DFT results

Formula, Space group, Functional, Result, experimental value
orthorhombic HfTa2SiGe, "Pmc21, no. 26", PET-MAD-S 1.6 (machine-learned potential), "Voigt–Reuss–Hill shear modulus 97.89 GPa; modulus of elasticity (Hill average) 244.5 GPa; frequency of the highest optical mode at Γ in the computed cell 388.9 1/cm; E_mix (ref. HfTa2Si2 and HfTa2Ge2, both P4/mbm) -1.516 meV per atom; ν (Hill average) 0.249; longitudinal acoustic velocity (polycrystalline average) 4.787 km s⁻¹", -
trigonal Al6N5As, "P31m, no. 157", MACE-MPA-0 (machine-learned potential), Voigt–Reuss–Hill shear modulus 82.53 GPa; modulus of elasticity (Hill average) 212.9 GPa; C11 288.7 GPa; C12 132.0 GPa; C13 94.49 GPa; C33 302.2 GPa, -
orthorhombic SrScAgTe3, "Cmcm, no. 63", PET-OMAD-S (machine-learned potential), Voigt–Reuss–Hill shear modulus 17.31 GPa; modulus of elasticity (Hill average) 45.47 GPa; frequency of the highest optical mode at Γ in the computed cell 208.2 1/cm; ν (Hill average) 0.313; longitudinal acoustic velocity (polycrystalline average) 3.211 km s⁻¹; shear sound speed (polycrystalline) 1.675 km s⁻¹, -
orthorhombic In2TeMoO8, "Cmmm, no. 65", PBEsol, Voigt–Reuss–Hill shear modulus 72.56 GPa; modulus of elasticity (Hill average) 188.4 GPa; ν (Hill average) 0.298; longitudinal acoustic velocity (polycrystalline average) 6.273 km s⁻¹; shear sound speed (polycrystalline) 3.364 km s⁻¹; ΘD (elastic) 481.4 K, -
monoclinic PdAg2F5, "C2/c, no. 15", PBEsol, Voigt–Reuss–Hill shear modulus 10.96 GPa; modulus of elasticity (Hill average) 30.85 GPa; ν (Hill average) 0.407; longitudinal acoustic velocity (polycrystalline average) 3.375 km s⁻¹; shear sound speed (polycrystalline) 1.338 km s⁻¹; ΘD (elastic) 186.7 K, -
orthorhombic MgTa2Se2S2, "Pnnm, no. 58", PET-MAD-S 1.6+D3(BJ) (machine-learned potential), "Voigt–Reuss–Hill shear modulus 51.95 GPa; modulus of elasticity (Hill average) 128.2 GPa; frequency of the highest optical mode at Γ in the computed cell 397.0 1/cm; E_mix (ref. MgTa2S4 and MgTa2Se4, both Pnnm) 21.42 meV per atom; ν (Hill average) 0.234; longitudinal acoustic velocity (polycrystalline average) 4.453 km s⁻¹", -
hexagonal TaNiSi, "P-62m, no. 189", SevenNet-l3i5 (machine-learned potential), Voigt–Reuss–Hill shear modulus 63.11 GPa; modulus of elasticity (Hill average) 171.4 GPa; C11 260.4 GPa; C12 149.2 GPa; C13 183.8 GPa; C33 267.7 GPa, -
orthorhombic Ag5AuGe2, "Amm2, no. 38", PET-MAD-S 1.6 (machine-learned potential), "Voigt–Reuss–Hill shear modulus 13.22 GPa; modulus of elasticity (Hill average) 37.94 GPa; frequency of the highest optical mode at Γ in the computed cell 158.1 1/cm; E_mix (ref. Ag3Ge and Au3Ge, both P63/mmc) -12.10 meV per atom; ν (Hill average) 0.435; longitudinal acoustic velocity (polycrystalline average) 3.295 km s⁻¹", -
tetragonal Ta2W3, "P4/mmm, no. 123", PET-OMAD-S (machine-learned potential), Voigt–Reuss–Hill shear modulus 75.29 GPa; modulus of elasticity (Hill average) 204.8 GPa; C11 344.9 GPa; C12 197.5 GPa; C13 193.5 GPa; C33 338.8 GPa, "Ta0.4W0.6 (alloy, Im-3m): Young's modulus = 290 GPa (polycrystal, powder metallurgy, read from smoothed curve)"
tetragonal Zn2SnGeAs4, "I-4, no. 82", LDA, "Voigt–Reuss–Hill shear modulus 35.33 GPa; modulus of elasticity (Hill average) 90.02 GPa; frequency of the highest optical mode at Γ in the computed cell 263.9 1/cm; E_mix (ref. ZnSnAs2 and ZnGeAs2, both I-42d) 4.557 meV per atom; ν (Hill average) 0.274; longitudinal acoustic velocity (polycrystalline average) 4.560 km s⁻¹", -
tetragonal Rh2CuAl3, "P4/mmm, no. 123", PET-OMat-S (machine-learned potential), Voigt–Reuss–Hill shear modulus 73.83 GPa; modulus of elasticity (Hill average) 191.7 GPa; C11 239.9 GPa; C12 110.7 GPa; C13 132.0 GPa; C33 197.0 GPa, -
orthorhombic TiFeH, "Pmma, no. 51", PET-OMat-S (machine-learned potential), Voigt–Reuss–Hill shear modulus 68.24 GPa; modulus of elasticity (Hill average) 179.7 GPa; ν (Hill average) 0.317; longitudinal acoustic velocity (polycrystalline average) 6.429 km s⁻¹; shear sound speed (polycrystalline) 3.330 km s⁻¹; ΘD (elastic) 525.5 K, -